First-principles data

r2SCAN+rVV10 gives C₁₂H₈N₂O₉P₂VZn₂ (space group No. 2) a local magnetic moment on V of 0.68 μB.
r2SCAN gives NiRh₂Ir (space group No. 99) a local magnetic moment on Ni of 0.50 μB and a local magnetic moment on Ir of 0.07 μB.
r2SCAN predicts that CaMgPuN3 (space group P21/m) has a local magnetic moment on Pu of 3.02 μB.
r2SCAN gives Cr₅Te₄Se₄ (space group No. 12) a local magnetic moment on Te of -0.22 μB.
r2SCAN gives Rb₆OsF₁₂ (space group No. 148) a local magnetic moment on Os of 1.42 μB.
r2SCAN predicts that NbFe₂Ni (space group No. 123) has a local magnetic moment on Nb of -0.67 μB, a local magnetic moment on Fe of 2.11 μB and a local magnetic moment on Ni of -0.19 μB.
r2SCAN+U gives Ca₂FeAl₂Si₄BO₁₆ (space group No. 2) a local magnetic moment on Fe of 3.95 μB.
r2SCAN predicts that Ti2Fe2Zn (space group Immm) has a local magnetic moment on Ti of -0.77 μB and a local magnetic moment on Fe of 1.90 μB.
r2SCAN gives GaMo4Te4S4 (space group F-43m) a local magnetic moment on Mo of 0.18 μB.
r2SCAN+U gives CsNaUCl₆ (space group No. 163) a local magnetic moment on U of 1.89 μB.
r2SCAN gives Ba6AmO8 (space group Fm-3m) a local magnetic moment on Am of 4.63 μB.
r2SCAN gives KLi₄Pd₃F₁₂ (space group No. 204) a local magnetic moment on Pd of 0.21 μB.
r2SCAN+U predicts that quadruple perovskite CaCu3Mn4O12 (space group Im-3) has a local magnetic moment on Cu of -0.67 μB, a local magnetic moment on Mn of 2.58 μB and a local magnetic moment on O of -0.06 μB.
r2SCAN gives TiTaMnCo (space group No. 99) a local magnetic moment on Ti of -0.03 μB, a local magnetic moment on Mn of -0.15 μB and a local magnetic moment on Co of 1.36 μB.
r2SCAN predicts that Zr₃Fe₅Co₃Al (space group No. 160) has a local magnetic moment on Co of 1.51 μB and a local magnetic moment on Al of -0.10 μB.
r2SCAN gives Ba₃BiZr₂O₉ (space group No. 164) a local magnetic moment on Bi of 0.14 μB.
r2SCAN predicts that Ba₂Pt₃RhO₁₂ (space group No. 166) has a local magnetic moment on Pt of 0.32 μB and a local magnetic moment on Rh of 0.79 μB.
r2SCAN+rVV10 predicts that CsUSe2 (space group P63/mmc) has a local magnetic moment on U of 2.66 μB and a local magnetic moment on Se of -0.04 μB.
r2SCAN gives ScZrCo10 (space group Pmmm) a local magnetic moment on Sc of -0.38 μB and a local magnetic moment on Zr of -0.42 μB.
r2SCAN gives Cr₃FeP₄ (space group No. 6) a local magnetic moment on Fe of 0.10 μB.
r2SCAN predicts that Ca₃Ce₂PuN₆ (space group No. 12) has a local magnetic moment on Ce of 0.08 μB and a local magnetic moment on Pu of 3.60 μB.
r2SCAN+U predicts that Fr₂KCeF₆ (space group No. 225) has a local magnetic moment on Ce of 0.93 μB.
r2SCAN+U+rVV10 predicts that SrAg2NiCl8 (space group P2/m) has a local magnetic moment on Ag of -0.34 μB and a local magnetic moment on Ni of 1.58 μB.
r2SCAN+U predicts that La₂NiRuO₆ (space group No. 14) has a local magnetic moment on Ni of 1.66 μB and a local magnetic moment on Ru of -1.09 μB.
r2SCAN predicts that ScCo2Ga3 (space group P6/mmm) has a local magnetic moment on Sc of 0.14 μB.
r2SCAN predicts that V₂CoPt₈ (space group No. 12) has a local magnetic moment on V of -1.14 μB and a local magnetic moment on Co of 2.22 μB.
r2SCAN predicts that KBaGdWO₆ (space group No. 216) has a local magnetic moment on Gd of 6.84 μB.
r2SCAN+rVV10 gives CeSCl (space group P21/c) a local magnetic moment on Ce of 0.98 μB.
As measured, FePt (chemically ordered) has an ordered moment of 2.8 μB (for Fe, neutron diffraction). r2SCAN predicts that FePt (space group No. 51) has a local magnetic moment on Fe of 3.33 μB and a local magnetic moment on Pt of 0.43 μB.
r2SCAN predicts that Rb₅Tc₂O₆ (space group No. 15) has a local magnetic moment on Tc of 0.24 μB.
r2SCAN predicts that Ca8Al2Si (space group Immm) has a local magnetic moment on Si of -0.04 μB.
r2SCAN predicts that La₂CoAgGa (space group No. 11) has a local magnetic moment on Co of 1.35 μB.